Calculated properties

SiBr2Cl2* on the Si-terminated hexagonal MoSi2(10-11) surface was studied in rev-vdW-DF2, where its adsorbate Cl–Si bond length equals 2.04 Å and its longest Si-Br bond length in the adsorbate equals 2.22 Å.
Within rev-vdW-DF2, SiBr2Cl2(ads) on Si-terminated TiSi2(111), C54 phase is found to have an adsorbate Cl–Si bond length of 2.04 Å and an adsorbate Si–Br bond length of 2.21 Å.
Within rev-vdW-DF2, SiH2Cl2 adsorbed on the SiCl-precovered Si-terminated CoSi2(111) surface (5.4 SiCl/nm²) (1.12 nm² cell) is found to have an adsorbate Cl–Si bond length of 2.06 Å and an adsorbate Si–H bond length of 1.48 Å.